Simulation summary

When Zr3HfO8 [I-42m] is calculated with MACE-MPA-0+D3(BJ) (machine-learned potential), the ΔH$_{f}$ is -3.6 eV/atom.

We ran vdW-DF-cx on ordered Nb$_{0.5}$Ta$_{0.5}$C [R-3m, no. 166] and found that its ΔH$_{f}$ is -0.7 eV/atom.

We ran DFT (PBE) on Ta$_{3}$Nb$_{4}$WC$_{4}$ [P3m1, no. 156] (remark: doubtful: it includes the strain energy of another functional's geometry) and found that its ΔH$_{f}$ is -0.5 eV/atom.

When HgCo$_{3}$Mn$_{4}$O$_{12}$ [Im-3, no. 204] is calculated with PBE+U, the ΔH$_{f}$ is -1.5 eV/atom.

We ran DFT (PBEsol) on a sheet of VMoSe$_{2}$Te$_{2}$ and found that its ΔH$_{f}$ is -0.4 eV/atom.

We ran DFT-LDA on InGaO3 [R3c] and found that its ΔH$_{f}$ is -1.9 eV/atom.

When Zr$_{3}$P$_{2}$S$_{3}$ [P-62m, no. 189] is calculated with DFT (PBEsol), the ΔH$_{f}$ is -1.2 eV/atom.

When Al$_{3}$PAs$_{2}$ [Imm2, no. 44] is calculated with PET-MAD-S 1.6 (machine-learned potential), the ΔH$_{f}$ is -0.7 eV/atom.

When Cu$_{2}$ZrWO$_{6}$ [R-3, no. 148] is calculated with DFT (PBE), the ΔH$_{f}$ is -1.9 eV/atom.

We ran DFT (PBEsol) on Mn$_{3}$CoO$_{4}$ [R-3m, no. 166] and found that its ΔH$_{f}$ is -1.1 eV/atom.

When Mg$_{2}$LiNi$_{3}$In$_{2}$ [P-4m2, no. 115] is calculated with MACE-MPA-0 (machine-learned potential), the ΔH$_{f}$ is -0.2 eV/atom.

We ran SCAN on Hg$_{2}$Zn$_{4}$Se$_{5}$Te [P3m1, no. 156] (remark: doubtful: it includes the strain energy of another functional's geometry) and found that its ΔH$_{f}$ is -0.5 eV/atom.